{"formula": "Al2Sn2Se3S", "sg": "Fmm2", "case": "-1.5% uniaxial strain along [010]", "xc": "DFT-PBEsol", "softest optical mode frequency at q = 0 (negative if unstable) [cm-1]": 50.82}